Task: estimate the r2SCAN with spin-orbit coupling result for rhombohedral Al1 Hf2 Ir1 Li2 Pt1 Sn1 in R3m.
Answer: r2SCAN spin splitting at the conduction band minimum 60 meV, linear spin-splitting coefficient at the conduction band minimum (r2SCAN) 0.26 eV Å, Rashba contribution to the spin texture at the conduction band edge (r2SCAN) 90 %, single-axis share of the spin texture at the conduction band minimum in r²SCAN 62 %, overall uniaxial spin fraction at the conduction band minimum in r²SCAN 50 % and valley splitting Δv of the valence band edge at the r²SCAN level 0.000 meV

Task: estimate the HSE06 result for Ca2MgBe6Al3P9 in P63.
Answer: computed E_gap 1.31 eV